Computed values

compound  case  method  remark  result
α-cristobalite SiO2(101) with 4.9 single silanols per nm²  reaction O-AlBr2* + NH3 → O-AlBr(NH2)* + HBr (co-reactant's ligand exchange; following O-H* + AlBr3 → O-AlBr2* + HBr; the grafted Al is bonded to one O and one OH of the surface), 1.63 nm² cell  r2SCAN+rVV10  -  highest occupied level of the slab relative to the vacuum level before the reaction -7.83 eV; slab ε_LUMO referenced to the vacuum level (before reaction) -1.95 eV
clean β-Mo2N (001) surface  ordered monolayer of the thiol C18H38S (R-SH → RS* + ½ H2, R = octadecyl), 3.69 molecules per nm², 2 per cell  optB88-vdW on rev-vdW-DF2 geometries  not checked against measurements; r2SCAN+rVV10's magnetism here may be an artefact; the uncoated surface has a lower, rebuilt form  average reaction energy per adsorbate (uncoated surface and gas as reference, negative = favourable) -4.18 eV
the reaction AlF2* → AlF* + F* on Al-terminated Ni2Al3(10-11)  -  optB88-vdW//rev-vdW-DF2  this method puts whole depositions too far uphill  ΔrE for separately adsorbed species -0.23 eV
monoclinic ZrO2(010) between TiN(001) electrodes with 5.5 more O per nm²  Al on Ti's site (1.0 Å outside the electrode's outer plane; nearest its centre are Al at 0.0 Å, O at 1.7 Å and O at 1.8 Å) in a stack  PBEsol on r2SCAN geometries  atoms' shifts narrowly missed their lab check; one small model of the interface; atoms move off their sites  initial-state Ti 2p binding energy shift due to the defect, for a single atom 3.2 Å from the defect centre 0.13 eV; initial-state Ti 2p binding energy shift due to the defect, for a single atom 3.3 Å from the defect centre -0.11 eV; defect-induced ΔEB(O 1s) (initial state, one atom 3.4 Å from the defect center, lower of 2 distinct values there) 0.00 eV; defect-induced O 1s core-level binding energy shift (initial-state approximation, single atom at 3.4 Å from the defect centre, higher-valued of 2 groups there) 0.07 eV; initial-state Zr 3d binding energy shift due to the defect, for a single atom 3.4 Å from the defect centre -0.08 eV; initial-state Ti 2p binding energy shift due to the defect, for a single atom 3.4 Å from the defect centre -0.14 eV
pre-reaction complex of the gas-phase ligand exchange IrH3F3 + AlH3 → IrH4F2 + AlH2F  quartet  ωB97X-D3(BJ)  -  Ir-F bond length (bond that breaks during the reaction) 2.15 Å; Ir-F Mayer bond order (bond broken by the reaction) 0.26; Al-H bond length (bond that breaks during the reaction) 1.57 Å; Al-H Mayer bond order (bond broken by the reaction) 0.96; Ir–H distance (bond formed in the reaction) 3.99 Å; Ir–H Mayer BO (bond made in the reaction) 0.00
beta-Si3N4  Rh(i), charge +1, spin 1, about S6 symmetry, nucleus: Si with 4 N at 1.71 to 1.76 Å, 2.81 Å from the atom with the most spin, mean of 6 alike  DD-PBE0 on HSE06 geometries  the isotropic part lacks core polarization  isotropic hyperfine constant a(²⁹Si) 0.67 MHz; anisotropic ²⁹Si hyperfine constant b (A∥ = a + 2b) -0.56 MHz
gas-phase proton-transfer reaction SiF2(NH2)2 + NH3 → SiF(NH2)3 + HF  -  transition-state theory with Eckart tunneling on ωB97M-V//ωB97X-D3(BJ)  this method missed its lab check on rates  log10 of the reaction efficiency k/k_coll at 100 °C in the high-pressure limit -16.6; log10 of the reaction efficiency k/k_coll at 200 °C in the high-pressure limit -14.2; log10 of the reaction efficiency k/k_coll at 300 °C in the high-pressure limit -12.6; log10 of the reaction efficiency k/k_coll at 400 °C in the high-pressure limit -11.5
an extra Pt atom in amorphous Si2N2O  charge +3, Fermi level at mid-gap, mean over cells' lowest sites  r²SCAN  not checked against measurements; a learned potential made the glass; charge or spin leaves the guest in some cells; the guest binds to a flaw of the glass in some cells  incorporation energy with respect to bulk Pt 8.41 eV; E_sol vs. isolated Pt atom 2.74 eV